Simulation summary

| formula | symmetry | method | formation energy [eV per atom] |
|---|---|---|---|
| Rb$_4$Ce$_3$TbS$_8$ | R$\bar{3}$m | r2SCAN+rVV10 | -2.1 |
| La$_4$BiTe$_3$ | R$\bar{3}$m | r2SCAN+rVV10 | -1.7 |
| La$_2$AgAl$_3$ | P6$_3$/mmc | r²SCAN | -0.5 |
| KAlSnS$_4$ | I$\bar{4}$ | r2SCAN+rVV10 | -1.0 |
| Zn$_4$Ta$_2$O$_9$ | P$\bar{1}$ | r²SCAN | -2.3 |
| Ti$_2$Si | I4/mcm | r²SCAN | -0.7 |
| Hf$_4$C$_2$AsS | P$\bar{6}$m2 | r²SCAN | -1.3 |
| Cu$_3$SnP$_7$ | P2$_1$/m | r²SCAN | -0.2 |
| MgMnAsO6 | P-31c | r2SCAN+U | -1.8 |
| TlO(OH) | Pmn2$_1$ | r²SCAN | -0.9 |
| Co$_4$Pd$_3$ | I4/mmm | r²SCAN | 0.0 |
| Ag$_2$PbThBr$_8$ | P$\bar{1}$ | r2SCAN+rVV10 | -1.2 |
| Sr$_8$Ag$_2$Zn | C2/m | r²SCAN | -0.1 |
| NaNiGaF6 | P42nm | r2SCAN+U | -2.8 |
| Ni2SbSe2 | P63/mmc | r2SCAN+rVV10 | -0.3 |
| Nd2CdGe2 | P4/mbm | r²SCAN | -0.8 |
| La$_8$Ga$_2$Al | C2/m | r²SCAN | -0.3 |
| Ca$_3$Ir(CN)$_3$ | P6$_3$/m | r²SCAN | -0.8 |
| SrMg$_2$Au$_2$In | P$\bar{3}$m1 | r²SCAN | -0.6 |
| KSr4Sb3O12 | Im-3m | r²SCAN | -2.2 |
| Y$_3$Mg$_3$AgAl$_2$ | P$\bar{6}$2m | r²SCAN | -0.4 |
| Mn$_4$GeSiC$_2$ | P$\bar{6}$m2 | r²SCAN | -0.1 |
| HfTa$_5$Ru$_6$ | Cmmm | r²SCAN | -0.4 |
| Nb$_2$VTe$_4$ | C2/m | r²SCAN | -0.6 |